Computed values

1. Na<sub>3</sub>SbTe<sub>3</sub> (P2<sub>1</sub>3): HSE06 computed band gap 2.06 eV